monoclinic Nb$_4$BTe$_5$ (C2/m) by r2SCAN => d$_{NN}$(Nb–B) 2.20 Å, d$_{NN}$(Nb–Te) 2.76 Å
orthorhombic Y$_2$CoC$_4$ (Ibam) by r2SCAN => plasma frequency ω$_p$ 2.16 eV, RMS Fermi velocity 3.35 ×10⁵ m/s, resistivity–mean free path product (ρλ) 38.3 ×10⁻¹⁶ Ω m², min. plasma freq. 1.93 eV, largest principal plasma frequency 2.43 eV, resistivity × MFP along the best axis 30.3 ×10⁻¹⁶ Ω m²
tetragonal BaPd$_2$As (I4$_1$/amd) by r2SCAN+rVV10 => plasma frequency ω$_p$ 2.77 eV, RMS Fermi velocity 5.35 ×10⁵ m/s, resistivity–mean free path product (ρλ) 36.6 ×10⁻¹⁶ Ω m², min. plasma freq. 2.02 eV, largest principal plasma frequency 3.08 eV, resistivity × MFP along the best axis 31.3 ×10⁻¹⁶ Ω m²
tetragonal Ni$_2$MnGe (P4/mmm) by r2SCAN => maximum sphere-projected spin moment 3.64 μB
triclinic MgCr$_2$Sb$_2$(PO$_4$)$_4$ (P$\bar{1}$) by r2SCAN+U shifted to the HSE06 gap => refractive index in the long-wavelength limit 1.75, high-frequency dielectric constant ε$_∞$ 3.05, real part of the complex refractive index at 589 nm 1.78, Δn (long-wavelength limit) 0.074, birefringence (λ = 589 nm) 0.084, Abbe coefficient 35
hexagonal KVBr$_3$ (P6$_3$/mmc) by r2SCAN+U+rVV10 => magnetic moment 0.0 μB per atom
Ti4Ta4Nb3 (C2/m) by r2SCAN => average Bader charge of Ti 0.92 e, average Bader charge of Ta -0.60 e, average Bader charge of Nb -0.42 e
Ta5Nb4Au (P4/mmm) by r2SCAN => elastic stiffness C11 278 GPa, elastic stiffness C12 152 GPa, elastic stiffness C13 155 GPa, elastic stiffness C33 261 GPa, elastic stiffness C44 41.9 GPa, elastic stiffness C66 62.2 GPa